## NaYNiGa$_{3}$ [I$\bar{4}$m2]
r2SCAN meta-GGA results
density: 5.22 g/cm³
cohesive energy: 3.51 eV/atom
states at Fermi level: 0.552 per eV per atom

## LaBN2 [P-1]
r2SCAN meta-GGA results
density: 5.78 g/cm³
energy above competing phases: -12 meV/atom
cohesive energy: 6.49 eV/atom

## Co$_{3}$O$_{4}$ [C2/m]
r2SCAN+U+rVV10 results
density: 5.54 g/cm³
energy above competing phases: 238 meV/atom
states at Fermi level: 0.23 per eV per atom
expt.: Co3O4 (Fd-3m): density 6.07 g/cm³ (288 to 298 K)

## K$_{12}$Ir$_{4}$O$_{17}$ [Pmm2]
r2SCAN meta-GGA results
density: 4.29 g/cm³
energy above competing phases: 14 meV/atom
cohesive energy: 3.99 eV/atom

## Li$_{2}$HoYTe$_{4}$ [P2/m]
r2SCAN meta-GGA results
density: 5.62 g/cm³
energy above competing phases: 37 meV/atom

## Cs$_{5}$As$_{3}$O$_{10}$ [P4$_{1}$2$_{1}$2]
r2SCAN meta-GGA results
density: 4.57 g/cm³
energy above competing phases: -15 meV/atom
cohesive energy: 4.03 eV/atom

## Nb$_{6}$AsSe$_{2}$ [Pnnm]
r2SCAN meta-GGA results
density: 8.41 g/cm³
energy above competing phases: 97 meV/atom
cohesive energy: 5.69 eV/atom
states at Fermi level: 0.57 per eV per atom

## LiMnPO$_{4}$ [Imma]
r2SCAN+U results
density: 3.87 g/cm³
energy above competing phases: 109 meV/atom
expt.: LiMnPO4 (Pnma): density 3.4 g/cm³ (theoretical (crystallographic) density)

## Na4PtO5 [I4/m]
r2SCAN meta-GGA results
density: 5.09 g/cm³
energy above competing phases: 98 meV/atom
cohesive energy: 3.60 eV/atom
states at Fermi level: 0.36 per eV per atom

## CaSbBO$_{5}$ [C2/c]
r2SCAN meta-GGA results
density: 4.85 g/cm³
energy above competing phases: 105 meV/atom
cohesive energy: 5.44 eV/atom

## BaGd$_{6}$Sc$_{7}$O$_{13}$F [R3]
r2SCAN meta-GGA results
density: 5.32 g/cm³
energy above competing phases: 169 meV/atom
cohesive energy: 6.30 eV/atom

## B2 DyMg
r2SCAN meta-GGA results
density: 5.71 g/cm³
states at Fermi level: 1.28 per eV per atom